Simulation summary

ScGe<sub>2</sub>SbSe<sub>5</sub> in No. 156 / rev-vdW-DF2 (remark: doubtful) / CBM effective mass 0.58 m₀
InGa<sub>3</sub>Al<sub>2</sub>N<sub>6</sub> in No. 156 / GGA-PBE / CBM effective mass 0.19 m₀
Pb<sub>2</sub>TiSnO<sub>6</sub> in No. 99 / r²SCAN (remark: doubtful) / CBM effective mass 0.82 m₀
BaPbHf<sub>2</sub>O<sub>6</sub> in No. 123 / GGA-PBE (remark: doubtful) / CBM effective mass 0.82 m₀
LaBiAl<sub>2</sub>O<sub>6</sub> in No. 125 / vdW-DF-cx / CBM effective mass 0.59 m₀
W<sub>3</sub>S<sub>5</sub>Se, ultrathin sheet / r²SCAN / CBM effective mass 0.31 m₀
WO<sub>3</sub> in No. 63, shear strain of +1.5% between the [001] and [100] directions / r²SCAN / CBM effective mass 0.38 m₀; vs measured: unstrained WO3 (P21/c): electron mass 0.9 m_e (298 K, approximate value)
tetragonal ZnF<sub>2</sub>, uniaxial strain ε = -1.5% along [001] / GGA-PBE / CBM effective mass 0.44 m₀